1. a parallel bilayer of MoS2 in AbA BcB stacking, at -4% biaxial strain, sites lettered from the bottom, anions in capitals: HSE06 on r2SCAN+rVV10 geometries (remark: not checked against measurements) VB edge position at K relative to E_vac on the upper side -6.209 eV, layer-projected weight of the valence band maximum (VBM) on layer 1 from the bottom 0.00 %, layer-projected weight of the valence band maximum (VBM) on layer 2 from the bottom 100 %, vacuum-aligned CBM at fractional position 0.54 along Γ→K (top-side vacuum reference) -4.102 eV, fraction of the CBM state localized on layer 1 from the bottom 55 %, fraction of the CBM state localized on layer 2 from the bottom 45 %
2. two-dimensional NbOBr2 monolayer with the NbOI2-type lattice, biaxial strain ε = -2%, relaxation started from a polar configuration: r²SCAN (remark: not checked against measurements; it has no polar well) VB edge position relative to E_vac on the upper side -6.050 eV, conduction band minimum relative to the top vacuum level -4.970 eV
3. a bilayer of α-In2Se3-type In2S3 (fourfold side down) in AbBcA CbBaC stacking, sites lettered from the bottom, anions in capitals: rev-vdW-DF2 (remark: not checked against measurements; rough, as the gap is nearly or fully closed; a layer's own planes slip at some shifts, so it may keep its form only by symmetry) VB edge position relative to E_vac on the upper side -7.190 eV, conduction band minimum relative to the top vacuum level -7.186 eV
4. 5-layer stack of BN in Ab Ca Ac Cb Bc stacking, registry given bottom first, anions in caps: r2SCAN+rVV10 (remark: not checked against measurements) valence-band maximum (VBM) energy referenced to the upper vacuum level, at a fraction 0.93 of the path from Γ to K -5.988 eV, layer-projected weight of the valence band maximum (VBM) on layer 1 from the bottom 6 %, layer-projected weight of the valence band maximum (VBM) on layer 2 from the bottom 45 %, layer-projected weight of the valence band maximum (VBM) on layer 3 from the bottom 43 %, layer-projected weight of the valence band maximum (VBM) on layer 4 from the bottom 5 %, layer-projected weight of the valence band maximum (VBM) on layer 5 from the bottom 1 %
5. bilayer HfSe2 (antiparallel, AbC AcB stacking), with +2% biaxial strain applied, stacking notation starts at the bottom, capitals mark anions: r2SCAN+rVV10 (remark: not checked against measurements) Ev(Γ) vs. top-surface vacuum level -6.040 eV, layer-projected weight of the valence band maximum (VBM) on layer 1 from the bottom 72 %, layer-projected weight of the valence band maximum (VBM) on layer 2 from the bottom 28 %, CBM energy at the M point referenced to the top-surface vacuum level -4.918 eV, fraction of the CBM state localized on layer 1 from the bottom 11 %, fraction of the CBM state localized on layer 2 from the bottom 89 %
6. van der Waals homobilayer of PtSe2 (twist angle θ = 0°, AbC BcA stacking), registry given bottom first, anions in caps: optB86b-vdW (remark: not checked against measurements) VB edge position relative to E_vac on the upper side -5.388 eV, conduction band minimum relative to the top vacuum level -4.698 eV
7. antiparallel two-layer stack with ZrS2 below, HfS2 above and atomic planes ordered AbC AcB from the bottom up, stacking sequence read from the bottom up, capital letters denote anions, lattice-matched by strain: r2SCAN+rVV10 (remark: not checked against measurements) Ev(Γ) vs. top-surface vacuum level -6.711 eV, layer-projected weight of the valence band maximum (VBM) on layer 1 from the bottom 80 %, layer-projected weight of the valence band maximum (VBM) on layer 2 from the bottom 20 %, CBM energy at the M point referenced to the top-surface vacuum level -5.276 eV, fraction of the CBM state localized on layer 1 from the bottom 99 %, fraction of the CBM state localized on layer 2 from the bottom 1 %
8. bilayer ZrSe2 (antiparallel, AbC AcB stacking), with +2% biaxial strain applied, stacking notation starts at the bottom, capitals mark anions: rev-vdW-DF2 (remark: not checked against measurements) VB edge position relative to E_vac on the upper side -5.843 eV, conduction band minimum relative to the top vacuum level -5.283 eV
9. a 3-layer stack of MoSi2N4 in AbBcBbA BcCaCcB CbBaBbC stacking, sites lettered from the bottom, anions in capitals: rev-vdW-DF2 with spin-orbit coupling (remark: not checked against measurements) Ev(Γ) vs. top-surface vacuum level -5.430 eV, layer-projected weight of the valence band maximum (VBM) on layer 1 from the bottom 87 %, layer-projected weight of the valence band maximum (VBM) on layer 2 from the bottom 12 %, layer-projected weight of the valence band maximum (VBM) on layer 3 from the bottom 1 %, conduction band minimum at K relative to the top vacuum level -3.836 eV, fraction of the CBM state localized on layer 1 from the bottom 0.00 %
10. parallel heterobilayer of SnSe2 on HfSe2 with AbC BcA stacking, stacking sequence read from the bottom up, capital letters denote anions, lattice-matched by strain: rev-vdW-DF2 with spin-orbit coupling (remark: not checked against measurements) Ev(Γ) vs. top-surface vacuum level -5.699 eV, layer-projected weight of the valence band maximum (VBM) on layer 1 from the bottom 97 %, layer-projected weight of the valence band maximum (VBM) on layer 2 from the bottom 3 %, CBM energy at the M point referenced to the top-surface vacuum level -5.456 eV, fraction of the CBM state localized on layer 1 from the bottom 28 %, fraction of the CBM state localized on layer 2 from the bottom 72 %
11. stack of MoSe2, WSe2 and WSe2 (bottom to top) in AbA BcB AbA stacking, stacking sequence read from the bottom up, capital letters denote anions, lattice-matched by strain: rev-vdW-DF2 with spin-orbit coupling (remark: not checked against measurements) VB edge position at K relative to E_vac on the upper side -5.036 eV, layer-projected weight of the valence band maximum (VBM) on layer 1 from the bottom 1 %, layer-projected weight of the valence band maximum (VBM) on layer 2 from the bottom 98 %, layer-projected weight of the valence band maximum (VBM) on layer 3 from the bottom 1 %, vacuum-aligned CBM at fractional position 0.56 along Γ→K (top-side vacuum reference) -4.092 eV, fraction of the CBM state localized on layer 1 from the bottom 53 %
12. 5L-WSe2 in the AbA BcB AbA BaB AcA configuration, registry given bottom first, anions in caps: HSE06 on r2SCAN+rVV10 geometries (remark: not checked against measurements) Ev(Γ) vs. top-surface vacuum level -5.271 eV, layer-projected weight of the valence band maximum (VBM) on layer 1 from the bottom 7 %, layer-projected weight of the valence band maximum (VBM) on layer 2 from the bottom 32 %, layer-projected weight of the valence band maximum (VBM) on layer 3 from the bottom 35 %, layer-projected weight of the valence band maximum (VBM) on layer 4 from the bottom 20 %, layer-projected weight of the valence band maximum (VBM) on layer 5 from the bottom 5 %